Simulation summary

BaSnO3 (Pm-3m, cubic), (100) slab, cubic perovskite structure, 16.5 Å slab, relaxed in the 1×1 cell, cut between atomic planes 2.07 Å apart, with Ba and O outermost on one side and Sn and O on the other / r2SCAN meta-GGA (remark: may depend on the slab's thickness; on a k-mesh that may miss the band edges) / calculated band gap of the slab (with its surface states) 0.54 eV
Si0.5Ge0.5(100) with OH on each dimer's Si and H on its Ge, alternating sides along the row, recoil ejection of GeH from the surface, kick away from the surface along its normal, on GeH as a whole, 2 Ge-Ge and 1 Ge-Si anchoring bonds, Ge 2.09 Å below the topmost atom, 1.22 nm² cell, 0 K / r2SCAN meta-GGA (remark: on a coarse k-mesh that may miss the band edges) / calculated band gap of the slab (before the kick) 1.52 eV
bare monoclinic ZrO2(-111), recoil ejection of O from the surface, kick 25° from the outward normal at a random open azimuth to the O atom, which has 2 O-Zr bonds to the surface and is outermost, 1.33 nm² cell at 0 K / r2SCAN meta-GGA (remark: on a coarse k-mesh that may miss the band edges) / calculated band gap of the slab (before the kick) 4.16 eV